Task: estimate the r²SCAN result for (O$_{2}$)_i in a-InZnO (In:Zn = 5:1) (at a site beside a void where it rests at charge 0 as a triplet O2 molecule, with O bonded to In at 2.37 Å, In at 2.44 Å, and O bonded to no metal, Fermi level at the conduction band minimum, against O2 gas) (remark: a learned potential made the glass; not checked against measurements, and a related check on crystals missed; without dispersion; one site in one model; in a larger cell the conduction band may take its electrons).
Answer: formation energy in charge state -2 0.82 eV

Task: estimate the HSE06 ΔSCF on r2SCAN+rVV10 geometries result for a surface Al atom (bonded to 3 O, and to N of the adsorbate; 0.3 Å above the adsorbate-free surface's top heavy atom; one of 2 alike) beside reacted Ta(NMe2)5 (split into C8H24N4Ta (on Al and O) and C2H6N (on Al)) on bare α-Al2O3(0001) (coverage 0.73 per nm²) (remark: its lab check passed, but had no case like this; its calibration, in a metal, may not carry over; other products may be lower).
Answer: Al 2p3/2 core ionization energy (relative to the vacuum level of the surface with no adsorbate, calibrated using one experimental peak) 77.91 eV